Computed values

crystal, symmetry, case, method, result
Ti3S3Se2Te, R3, at 1 GPa, vdW-DF-C09, density of states within about 0.2 eV of the Fermi energy 0.341 states/eV per atom
AgNiP, I4/mmm, -, MVS, density of states within about 0.2 eV of the Fermi energy 0.643 states/eV per atom
SrPt3Ga2, P6/mmm, -, PBEsol+SOC, density of states within about 0.2 eV of the Fermi energy 0.255 states/eV per atom
ordered Hf₀.₅Ti₀.₅Te₃, Pm, -, DFT-r2SCAN, density of states within about 0.2 eV of the Fermi energy 0.273 states/eV per atom
NbRhAg2, P4/mmm, -, DFT (LDA), density of states within about 0.2 eV of the Fermi energy 1.004 states/eV per atom; average Fermi velocity 3.494 10⁵ m/s
ScPdCuSn, F-43m, -, HSE12s, density of states within about 0.2 eV of the Fermi energy 0.263 states/eV per atom; average Fermi velocity 6.516 10⁵ m/s; Hill shear modulus 36.63 GPa; Young's modulus E in the Hill approximation 99.62 GPa; second-order elastic constant C11 135.9 GPa; second-order elastic constant C12 109.9 GPa
Zn₄Ag₃, I4/mmm, -, DFT-HSE06, density of states within about 0.2 eV of the Fermi energy 0.221 states/eV per atom
La₂Ni₃Ge, R3̄m, -, DFT-PBEsol, density of states within about 0.2 eV of the Fermi energy 0.825 states/eV per atom; Hill shear modulus 25.15 GPa; Young's modulus E in the Hill approximation 70.19 GPa; second-order elastic constant C11 172.4 GPa; second-order elastic constant C12 69.75 GPa; second-order elastic constant C13 90.46 GPa
LaIr2Ga2, I4/mmm, -, PBEsol+U+SOC, density of states within about 0.2 eV of the Fermi energy 0.488 states/eV per atom
Au6LiAg, Cmmm, +1.5% uniaxial strain along [010], DFT-PBEsol, density of states within about 0.2 eV of the Fermi energy 0.257 states/eV per atom; energy difference ΔE with respect to the unstrained lattice 0.713 meV atom⁻¹; tension-positive uniaxial stress 1.037 GPa
LiO₈, Cm, at 3 GPa, rev-vdW-DF2, density of states within about 0.2 eV of the Fermi energy 0.285 states/eV per atom
Au₂AgCu, P4/mmm, -, DFT-HSE06, density of states within about 0.2 eV of the Fermi energy 0.234 states/eV per atom; average Fermi velocity 13.16 10⁵ m/s
GaAlAsBi, P3m1, on the lattice of GaAlAsSb, TPSS, density of states within about 0.2 eV of the Fermi energy 0.035 states/eV per atom
ZrTaSe₃Te, P3m1, at 4 GPa, optB88-vdW, density of states within about 0.2 eV of the Fermi energy 0.748 states/eV per atom
HfNi2P2, P-3m1, on the lattice of TaNi2P2, WC, density of states within about 0.2 eV of the Fermi energy 0.701 states/eV per atom
Ga₂BAlN₃Sb, Pm, -, DFT-HSE06, density of states within about 0.2 eV of the Fermi energy 0.042 states/eV per atom
YCu₃Si₂, Cmmm, -, SCAN, density of states within about 0.2 eV of the Fermi energy 0.277 states/eV per atom
TaGaAl₂, I4/mmm, -, optB88-vdW, density of states within about 0.2 eV of the Fermi energy 0.141 states/eV per atom
Ti₃Si₄, I4/mmm, -, DFT-HSE06, density of states within about 0.2 eV of the Fermi energy 0.535 states/eV per atom
CaVMnP2, I-4m2, -, DFT (LDA), density of states within about 0.2 eV of the Fermi energy 0.912 states/eV per atom; spin polarization near E_F 6.95 %; largest on-site spin moment 1.659 μ_B
CrSi2-type tantalum digermanide, -, at 10 GPa, DFT (LDA), density of states within about 0.2 eV of the Fermi energy 0.361 states/eV per atom
LiPd₂Sn, Fm3̄m, on the lattice of ZrPd2Sn, LAK, density of states within about 0.2 eV of the Fermi energy 0.445 states/eV per atom; average Fermi velocity 8.230 10⁵ m/s
ReAlB₄, P6/mmm, -, HSE12s, density of states within about 0.2 eV of the Fermi energy 0.233 states/eV per atom; Hill shear modulus 123.5 GPa; Young's modulus E in the Hill approximation 322.0 GPa; second-order elastic constant C11 630.6 GPa; second-order elastic constant C12 198.9 GPa; second-order elastic constant C13 71.21 GPa
TaNbAsP, Pmm2, -2% biaxial strain in the (001) plane, DFT-r2SCAN, "density of states within about 0.2 eV of the Fermi energy 0.121 states/eV per atom; energy difference ΔE with respect to the unstrained lattice 15.89 meV atom⁻¹; average in-plane normal stress (+ tensile, − compressive) -7.608 GPa"